{"formula": "α-cristobalite SiO2(101) with 4.9 single silanols per nm²", "case": "reaction O-Zr(NMe2)3* + H2O → O-Zr(NMe2)2(OH)* + HNMe2 (co-reactant's ligand exchange; following O-H* + Zr(NMe2)4 → O-Zr(NMe2)3* + HNMe2; the grafted Zr is bonded to one O and one OH of the surface), 1.63 nm² cell", "xc": "r²SCAN+rVV10", "remark": "not checked against measurements; includes a rearrangement after desorption; other bonds change too; the starting surface has a lower form", "desorption energy of the gaseous product [eV]": -0.08}
{"formula": "α-phase Al₂O₃(0001) surface after hydroxylation, with an areal density of bridging OH of 15.3 nm⁻²", "case": "reaction O-H* + Ru(EtCp)(dmpd) → O-Ru(EtCp)* + Hdmpd (first ligand exchange; dmpd = 2,4-dimethylpentadienyl), 1.37 nm² surface cell", "xc": "ωB97M-V//r²SCAN+rVV10", "remark": "not checked against measurements; includes a rearrangement after desorption", "desorption energy of the gaseous product [eV]": -0.37}
{"formula": "β-Si₃N₄(0001) with NH₂ and NH coverages of 6.0 and 6.0 nm⁻²", "case": "etch step (*N)2(*NH)Si(OH) + HF(g) + H2O(g) → (*N)2SiF(OH)···*NH2 + H2O(g) (HF adding across the Si-N back bond (to *NH), with H2O as the proton's relay), 1.50 nm² surface cell", "xc": "HSE06-D3(BJ)//r²SCAN+rVV10 with a CCSD(T) cluster correction", "remark": "not checked against measurements; a better way to the gas may need less", "desorption energy of the gaseous product [eV]": 0.64}
{"formula": "(111) surface of silicon with every outermost atom terminated by a single hydrogen atom", "case": "etch step (*Si)3SiH + I(g) → (*Si)3Si• + HI(g) (I• taking H), 1.15 nm² surface cell", "xc": "HSE06-D3(BJ)//r²SCAN+rVV10 with a ωB97M-V cluster correction", "remark": "not checked against measurements; the product is barely a minimum", "desorption energy of the gaseous product [eV]": 0.26}